First-principles data

Formula, Case, Method, Remark, Harmonic vibrational frequency [cm^-1], Harmonic frequency with H replaced by D [cm^-1]
α-cristobalite SiO2(101) with 4.9 single silanols per nm², "band of the bend of OH bonded to Si (the higher in wavenumber of 2 such; one mode per cell) at the reacting site before the step Ta-O-H* + HfCl4 → Ta-O-HfCl3* + HCl (earlier: TaCl5 binds at O-H and loses Cl as HCl, then H2O replaces the grafted group's Cl with OH, releasing HCl (four times)), 1.6 nm² cell", r2SCAN+rVV10, such values missed their lab check in r2SCAN+rVV10, 1123, 825